DFT results

In experiments on NiSc2 (Fd-3m), the Debye temperature is 352 K (fcc, calorimetric, extrapolated to 0 K). Calculations on NiSc2 (Fd-3m, cubic) with r2SCAN meta-GGA (remark: metallic, and in good metals electrons carry most of the heat) yield a bulk over shear modulus of 2.91, a longitudinal sound speed of 5.41 km/s, a transverse sound speed of 2.63 km/s, a mean sound speed of 2.95 km/s, a Debye temperature of 334 K and a minimum lattice thermal conductivity of 0.86 W/(m K).